At the LAK on r²SCAN geometries level, an O atom (bonded to 3 In at 2.02 to 2.13 Å) in a-In-Zn-O (cation ratio In:Zn = 2:1) (quenched, defect-free, sample ID 7) (remark: such values missed their lab check; a learned potential made the glass) shows a ¹⁷O NMR quadrupolar coupling parameter C_Q of 3.80 MHz.

At the harmonic transition-state theory on r²SCAN+rVV10//rev-vdW-DF2 level, the reaction Ni(tmeda)Cl2* → NiCl2* + tmeda* on Ni/Si-terminated NiSi(111) precovered with 2.6 Si per nm² (1.54 nm² cell, tmeda: tetramethylethylenediamine) (remark: the same calculation in rev-vdW-DF2 missed its lab check on clean surfaces' barriers; an adsorbed state may be short-lived; the saddle has no imaginary mode on a rigid slab; the surface itself rearranges; DFT didn't follow the whole path; may be too fast, as any rise to the separated fragments isn't counted; may be bound too weakly, as this method favours another spin; further bonds break past the saddle) shows a log10 of the forward rate constant in s⁻¹ at 200 °C of 2.1, a log10 of the forward rate constant in s⁻¹ at 300 °C of 4.0 and a log10 of the forward rate constant in s⁻¹ at 400 °C of 5.4.

According to hybrid DFT (HSE06), Te_As-Ga_As in zinc-blende GaAs in F-43m (charge 0, spin 1/2, about Cs symmetry, nucleus: As with 4 Ga at 2.45 to 2.46 Å, 4.1 Å from the atom with the most spin, mean of 2 alike) (remark: the isotropic part lacks core polarization; in a test radical the isotropic part was over 25% off the all-electron value) has an A_iso(⁷⁵As) of 24.6 MHz and an axial hyperfine interaction parameter b for ⁷⁵As (where A∥ = a + 2b) of 14.1 MHz.

At the r²SCAN + harmonic transition-state theory level, interstitial P (P_i) diffusion in hexagonal TaSi2 in P6_222 (P kicks out Si and occupies its site en route, parallel to [001], the direction of fastest transport, in 1 bar P2, dilute-solution approximation, ignoring compound precipitation) (remark: not checked against measurements; one saddle of the network is mostly a move of host atoms, with an assumed prefactor) shows a log10 permeability in atoms/(m·s) at 100 °C of -36.6, a log10 permeability in atoms/(m·s) at 400 °C of -12.7 and a log10 permeability in atoms/(m·s) at 800 °C of -1.5.

According to RPBE, Ru at the coherent Σ3 (112)[1-10] twin STGB of W (bcc) (number of solute atoms per unit GB area = 1.36 nm⁻²) (remark: the same calculation in r2SCAN missed its lab check) has an energy change on moving the solute from its most stable bulk W site to the most stable segregation site (negative if bound) of -0.58 eV.

At the r²SCAN+rVV10//rev-vdW-DF2 level, the reaction N2H4* → NH2NH* + H* on Rh(211) precovered with 1.7 (Cp) per nm² (1.78 nm² cell) (remark: not checked against measurements; the search may have missed a lower arrangement of the layer; the slab's lower magnetic state isn't used) shows a reaction energy E_rxn, non-interacting separate adsorbates of -0.53 eV.

At the HSE06 on r²SCAN geometries level, an In atom (bonded to 5 O; 3.72 Å from the defect) at an O vacancy holding one H (charge +1; as H on metal; the missing O was bonded to 3 In and 1 Ga; nearest metals Ga at 1.7 Å, In at 2.4 Å, In at 2.4 Å, In at 2.8 Å and Zn at 3.5 Å) in amorphous 5:1:6 indium-gallium-zinc oxide (remark: such values missed their lab check, which had only other elements; a learned potential made the glass) shows a ¹¹⁵In quadrupole coupling C_Q (eQV_zz/h) of -165 MHz.

According to r²SCAN+rVV10, the reaction 1/2 O2(g) → O(surface) on H-terminated Ge(110) (one H per top Ge) with 1.5 O per nm² adsorbed (A = 1.36 nm² per surface cell) (remark: this method missed its lab check on metals) has a coverage-averaged reaction energy, 0 → this coverage of -2.65 eV and a mean reaction energy between 0.7 nm⁻² and this coverage of -2.74 eV.

According to DD-r²SCAN + one-dimensional multiphonon theory with HSE06 coupling, Va_C-P_Si in 4H-SiC (cubic-like C and Si lattice sites, q = +1: m_tot = 0 μ_B, q = 0: m_tot = 1 μ_B, metastable geometry used for q = +1) (remark: the carrier changes its orbital on the way; from an extrapolated curve; other routes probably dominate; such values missed their lab check badly, and real capture can be far faster) has a σ_n(T = 300 K) for direct multiphonon capture of an electron at a defect of charge +1 of 2.7e-18 cm².

According to r²SCAN on r²SCAN+rVV10 geometries, an F atom (bonded to Hf of the surface) of reacted ClF3 (split into ClF2 (on O) and F (on Hf)) on fluorinated monoclinic HfO2(001) with 7.6 × 10¹⁴ bridging F atoms/cm² (coverage = 0.95/nm2) (remark: one of several forms of this termination; the surface is metastable, as it has a lower form; other products may be lower) has a ground-state QTAIM charge of F of -0.67 e, a q_Bader(F) with the core hole (hole charge included) of 0.03 e and a Bader electron gain ΔN of the adsorbate in response to core ionization (overestimates the transferred charge) of 0.22.

According to r²SCAN ΔSCF on r²SCAN+rVV10 geometries, a Sn atom (bonded to 2 N, and to Al of the surface) of intact adsorbed Sn(NMe2)4 on bare Al(111) slab (coverage = 0.91/nm2) (remark: not checked against measurements; partly dissociated, with a bond stretched by over 18%; at best metastable, as a reacted form is lower) has a core-level Sn 3d5/2 binding-energy shift (relative to Sn bonded to 4 N in gaseous Sn(NMe2)4, after adding the adsorbate-free surface's work function) of -2.06 eV, an initial-state part of the Sn 3d5/2 shift (relative to Sn bonded to 4 N in gaseous Sn(NMe2)4, after adding the adsorbate-free surface's work function) of 0.42 eV and a final-state (screening) part of the Sn 3d5/2 shift (relative to Sn bonded to 4 N in gaseous Sn(NMe2)4, after adding the adsorbate-free surface's work function) of -2.48 eV.

At the B3LYP-D4/C-PCM level, the second transition state in the aqueous cleavage of the Si-O bond of Si(OH)2F-OH by water (helped by H3PO4) (3 further explicit waters, etchant at 1 mol/L, associative path; at this point: 2 H transfers) shows a distance between the central Si and the leaving O of 1.697 Å and an absolute value of the imaginary frequency of 385 cm^-1.